First-principles data

compound  symmetry  theory  calculated band gap [eV]
Ba2NiAs2  C2/m  HSE06 hybrid DFT  0.00
Ca3PbCl8  R-3m, No. 166  HSE06 hybrid DFT  5.17
FeTiTe3  P21/m, No. 11  HSE06 hybrid DFT  0.54
MnAu6Zn12  R-3, No. 148  r2SCAN meta-GGA  0.00
Na2Ca2IrO6  C2/m, No. 12  HSE06 hybrid DFT  2.38
potassium auride  Pm-3m, No. 221  r2SCAN meta-GGA  0.00
Ir2NiSi  I4/mcm, No. 140  HSE06 hybrid DFT  0.00
iodine pentachloride  Pm, No. 6  HSE06 hybrid DFT  0.00
Na3FeH7  P42/mnm, No. 136  HSE06 hybrid DFT  3.88
BeCoSi2O6  Ibam, No. 72  HSE06 hybrid DFT  5.05
MgPtGe  Pnma  HSE06 hybrid DFT  0.00
Tl4CeY3S8  R-3m, No. 166  HSE06 hybrid DFT  2.06